DFT results

At the DFT-r2SCAN level, Au_Sn in LiNbO3-type zinc tin trioxide (R3c) (1 out of 8) shows a substitutional energy of 6.85 eV. At the LAK level, Cl_S (site 3 of 3) in RbTlS5 (Cm) (1 out of 20) (remark: doubtful: it includes the strain energy of another functional's geometry) shows a substitutional energy of 0.12 eV. At the SevenNet-0 (machine-learned potential) level, W_Fe in ε-iron monosilicide (P213) (1 out of 16) shows a substitutional energy of 0.85 eV. At the WC level, Mo substituting for W in WN2 (Fd-3m) (1 in 8) shows a substitutional energy of 0.39 eV. At the PET-MAD-S 1.6 (machine-learned potential) level, Sn_Ga in AuAg4Ga (Amm2) (1 out of 6) shows a substitutional energy of 0.19 eV. According to PET-OMat-S (machine-learned potential), Te substituting for S (next to 2 S) in KTlS3 (Cc) (1 in 18) has a substitutional energy of -0.02 eV. According to DFT-PBEsol, N_O (next to 2 Ge and 1 Pd) in a sheet of Pd2GeO6 (1 out of 30) has a substitutional energy of 3.90 eV. At the TM level, C_O (2-fold site) in CuSiO3 (copper(II) metasilicate) (Pmma) (1 out of 24) (remark: not the ground state; doubtful: it includes the strain energy of another functional's geometry) shows a substitutional energy of 7.15 eV. According to DFT-PBEsol, Pd substituting for In in alpha′-Ag3In (Pm-3m) (1 in 8) (remark: doubtful) has a substitutional energy of -0.13 eV. According to DFT-HSE06, Pb_In in In2GaBSb4 (Pmm2) (1 out of 8) (remark: doubtful: it includes the strain energy of another functional's geometry) has a substitutional energy of 1.26 eV. At the SevenNet-l3i5 (machine-learned potential) level, Sn_Si in CrB-type yttrium monosilicide (Cmcm) (1 out of 16) shows a substitutional energy of 0.60 eV. According to BEEF-vdW, Zn_In (next to 2 As and 2 P) in In3Ga2P4As (I-4m2) (1 out of 9) (remark: doubtful: it includes the strain energy of another functional's geometry) has a substitutional energy of 0.35 eV. At the DFT-PBEsol level, C substituting for N (site 1 of 2) in Ti2NbMo3N6 (R3) (1 in 24) shows a substitutional energy of 1.58 eV. At the r2SCAN+rVV10 level, Mo_V in VNbCSn (P-3m1) (1 out of 8) shows a substitutional energy of 0.77 eV. At the DFT-PBEsol level, I_Te (site 2 of 2) in W2S2SeTe (P3m1) (1 out of 6) (remark: doubtful: it includes the strain energy of another functional's geometry) shows a substitutional energy of 0.84 eV. At the DFT (LDA) level, Ru_Nb in Cr3Si-type triniobium aluminide (1 out of 24) (remark: doubtful: it includes the strain energy of another functional's geometry) shows a substitutional energy of -0.83 eV. At the rev-vdW-DF2 level, Si substituting for Sb in Sr4Bi2Sb (I-42d) (1 in 4) (remark: doubtful: it includes the strain energy of another functional's geometry) shows a substitutional energy of 2.35 eV. At the DFT-r2SCAN level, Sr_Ba in BaZn2 (Imma) (1 out of 8) shows a substitutional energy of -0.05 eV. At the DFT-r2SCAN level, Cl_N in InN (indium mononitride) (F-43m) (1 out of 16) (remark: doubtful) shows a substitutional energy of 0.55 eV. At the DFT-r2SCAN level, Y substituting for Sr in SrCa2Cu2 (P4/mbm) (1 in 6) shows a substitutional energy of -0.26 eV. According to DFT-HSE06, Te_As (site 5 of 5) in In5Al3P3As5 (Pm) (1 out of 10) (remark: doubtful: it includes the strain energy of another functional's geometry) has a substitutional energy of 1.24 eV. According to DFT-PBEsol, Al_Si (site 4 of 4) in TiSi4C5 (Cm) (1 out of 12) has a substitutional energy of 1.66 eV. According to DFT-PBEsol, In_Sn in URuSn (P31m) (1 out of 9) has a substitutional energy of 0.64 eV. According to PET-MAD-S 1.6 (machine-learned potential), Cd_Al (site 3 of 5) in ZnGa3Al12 (P4/mmm) (1 out of 24) has a substitutional energy of 0.46 eV.